DFT results

When the initial uptake of tetraisopropoxohafnium after the inhibitor acetylacetone (enol) (100 Pa; a full layer wherever it stays) on bare W(110) versus amorphous Si3N4 with 4.3 NH2 and 4.3 NH per nm² (precursor at 10 Pa) is calculated with transition-state theory on rev-vdW-DF2//r2SCAN+rVV10 (no better than guessing on published processes) (remark: this method missed its lab check on sticking probabilities; first steps on ideal surfaces, not a film's selectivity; one patch of a glass that a learned potential made; the slab has a lower form; this approach missed its lab check on selectivity; uptake on W(110) may be too high), the log10[uptake rate on W(110) / uptake rate on Si3N4] at 150 °C is -26.8, the log10[uptake rate on W(110) / uptake rate on Si3N4] at 250 °C is -22.2 and the log10[uptake rate on W(110) / uptake rate on Si3N4] at 350 °C is -18.7.